Computed values

UCrC$_{2}$ (space group Pnma, #62), Si replacing C (6-fold site), 1 in every 16 substituted; PET-OMat-S (machine-learned potential); ΔE$_{sub}$: 2.27 eV
Ba$_{3}$CaTe$_{2}$Se$_{2}$ (space group Cmmm, #65); PET-MAD-S 1.6 (machine-learned potential); arithmetic mean of the Voigt and Reuss shear moduli: 22.15 GPa; VRH Young's modulus: 55.09 GPa; maximum zone-centre vibrational frequency of the computational cell: 191.1 cm⁻¹; alloy formation enthalpy from the Cmmm parent compounds Ba$_{3}$CaSe$_{4}$ and Ba$_{3}$CaTe$_{4}$: 47.59 meV/atom; Poisson's ratio from the Hill-averaged bulk and shear moduli: 0.244; v$_{L}$ (polycrystal): 3.696 km/s
K3Cl2I (space group P-3m1), (11-20) surface, 6.9 Å film; HLE16; electron affinity: 1.65 eV
double perovskite Ca$_{2}$CoTeO$_{6}$, neutral O vacancy (site 1 of 3), 40-atom simulation cell; r2SCAN meta-GGA; net spin magnetization integrated over the cell: 12 μ_B; maximum local spin moment: 2.606 μ_B